First-principles data

C12H20CoN2O12 in C2/m, external pressure of 1 GPa by vdW-DF-C09 => net magnetic moment 0.06 μB per atom
Pd2CeCaAs2 in Pmma, uniaxial [001] strain of -1.6% by PBEsol => net magnetic moment 0.03 μB per atom